| Compound | Functional | Work of separation [J m-2] | Minimum interfacial distance [angstrom] | Interfacial contact potential [eV] |
|---|---|---|---|---|
| Au(111)/Sc5Si3(0001) | r2SCAN+rVV10 | 3.63 | 2.46 | 2.72 |
| Nb(100)/MnIr(110) | r2SCAN+rVV10 | 4.54 | 2.39 | -1.24 |